Compound	Symmetry	Case	Theory	Calculated band gap [eV]
Mg2CuAu3Zn10	Cm	-	HSE06 hybrid DFT	0.00
LaHg2Zn	Fm-3m	-	DFT (PBEsol)	0.00
La2Y3LuO9	P3m1	(10-10) in-plane biaxial strain of -1.6%	r2SCAN meta-GGA	4.38
Ga2Al5As4Bi3	R3m	-	HSE12s+SOC	0.22